{"formula": "transition state of the gas-phase protolysis Ru(Me-amd)2(CO)2 + HN(CH3)2 → Ru(N(CH3)2)(Me-amd)(CO)2 + HMe-amd", "case": "singlet path; HMe-amd: N,N'-dimethylacetamidine, Me-amd: N,N'-dimethylacetamidinate", "xc": "ωB97X-D3(BJ)", "magnitude of ν_imag [cm^-1]": 840, "Hirshfeld charge of the first reactant fragment [e]": 0.05}